formula & space group & case & theory & V/N [Å³/atom] \\
\hline
AlGaNP & R3m & at 2.5 GPa & r2SCAN & 15 \\
ordered Ge1.5Si1.5N4 & C2 & -1.6% isotropic strain within the (001) plane & SevenNet-0 (machine-learned potential) & 10 \\